Simulation summary

According to r²SCAN, orthorhombic CaGe (Cmcm) has a mean ε2 of the transitions between bands from 800 to 2500 nm of 6.0, a mean absorption of a small sphere in water from 700 to 1350 nm of 6.4 μm² per μm³ and a mean absorption of a small sphere in water from 400 to 700 nm of 9.0 μm² per μm³.
At the r2SCAN+rVV10 level, monoclinic BiFeO (P2/c) shows a mean ε2 of the transitions between bands from 800 to 2500 nm of 43.5, a mean absorption of a small sphere in water from 700 to 1350 nm of 2.8 μm² per μm³ and a mean absorption of a small sphere in water from 400 to 700 nm of 20.6 μm² per μm³.
At the r²SCAN level, YSi2 (P6/mmm) shows a mean ε2 of the transitions between bands from 800 to 2500 nm of 33.0, a mean absorption of a small sphere in water from 700 to 1350 nm of 3.8 μm² per μm³ and a mean absorption of a small sphere in water from 400 to 700 nm of 13.4 μm² per μm³.
At the r²SCAN level, BaRh6B4 (P6/mmm) shows a mean ε2 of the transitions between bands from 800 to 2500 nm of 18.7, a mean absorption of a small sphere in water from 700 to 1350 nm of 6.0 μm² per μm³ and a mean absorption of a small sphere in water from 400 to 700 nm of 20.3 μm² per μm³.
According to r²SCAN, Ca2Ni2Cu (Immm) has a mean ε2 of the transitions between bands from 800 to 2500 nm of 29.6, a mean absorption of a small sphere in water from 700 to 1350 nm of 6.5 μm² per μm³ and a mean absorption of a small sphere in water from 400 to 700 nm of 18.1 μm² per μm³.
According to r²SCAN, cubic Nb3Zn3N (Fd-3m) has a mean ε2 of the transitions between bands from 800 to 2500 nm of 36.7, a mean absorption of a small sphere in water from 700 to 1350 nm of 4.9 μm² per μm³ and a mean absorption of a small sphere in water from 400 to 700 nm of 12.6 μm² per μm³.
According to r²SCAN, cubic Co2TiGe (Fm-3m) has a mean ε2 of the transitions between bands from 800 to 2500 nm of 8.4, a mean absorption of a small sphere in water from 700 to 1350 nm of 2.33 μm² per μm³ and a mean absorption of a small sphere in water from 400 to 700 nm of 4.8 μm² per μm³.
At the r²SCAN level, Sc4Bi3Se (R-3m) shows a mean ε2 of the transitions between bands from 800 to 2500 nm of 18.4, a mean absorption of a small sphere in water from 700 to 1350 nm of 5.3 μm² per μm³ and a mean absorption of a small sphere in water from 400 to 700 nm of 13.3 μm² per μm³.
At the r²SCAN level, triclinic Li3Nb4VO12 (P1) shows a mean ε2 of the transitions between bands from 800 to 2500 nm of 5.4, a mean absorption of a small sphere in water from 700 to 1350 nm of 9.0 μm² per μm³ and a mean absorption of a small sphere in water from 400 to 700 nm of 8.0 μm² per μm³.
At the r²SCAN level, tetragonal Ti8Si (I4/mmm) shows a mean ε2 of the transitions between bands from 800 to 2500 nm of 51.5, a mean absorption of a small sphere in water from 700 to 1350 nm of 5.0 μm² per μm³ and a mean absorption of a small sphere in water from 400 to 700 nm of 13.7 μm² per μm³.
At the r2SCAN+rVV10 level, Mn3Pd7 (Cmmm) shows a mean ε2 of the transitions between bands from 800 to 2500 nm of 41.8, a mean absorption of a small sphere in water from 700 to 1350 nm of 4.8 μm² per μm³ and a mean absorption of a small sphere in water from 400 to 700 nm of 13.6 μm² per μm³.
At the r²SCAN level, tetragonal Ti5MnSb2 (I4/mcm) shows a mean ε2 of the transitions between bands from 800 to 2500 nm of 32.9, a mean absorption of a small sphere in water from 700 to 1350 nm of 5.0 μm² per μm³ and a mean absorption of a small sphere in water from 400 to 700 nm of 13.8 μm² per μm³.